Computed values

| Formula | Symmetry | Theory | Result |
|---|---|---|---|
| monoclinic SrBO3H | P2_1/c | r2SCAN | n(H 1s) per atom summed over filled states 0.4; hydrogen 1s band centre (filled states only, valence band top at zero) -6.64 eV; n(B 2p) per atom summed over filled states 1.1; boron 2p band centre (filled states only, valence band top at zero) -3.89 eV; n(O 2p) per atom summed over filled states 5.1; oxygen 2p band centre (filled states only, valence band top at zero) -2.47 eV |
| tetragonal AuIr4La2Ge3 | P-4m2 | r2SCAN | real part ε1 of the complex permittivity for 633 nm light -0.23; Im(ε) at 633 nm 19 |
| monoclinic Mn3CuCl8 | C2/m | r2SCAN+U+rVV10 | effective mass of electrons 3.10 mₑ |
| monoclinic ScBi2Na3Se6 | C2/m | r2SCAN+rVV10 shifted to the HSE06 gap | computed onset–gap separation (E_onset − E_gap) 0.47 eV; photon energy hν at the 10 per micron onset of direct absorption 2.73 eV; α_direct at λ = 589 nm 0.00 per μm; ideal solar cell efficiency η (thickness L = 0.5 μm, direct absorption) 8.0 % |